{"compound": "Ti2TaB4", "space_group": "Immm", "method": "r2SCAN", "average Bader charge of Ti [e]": 1.29, "average Bader charge of Ta [e]": 1.56, "average Bader charge of B [e]": -1.03}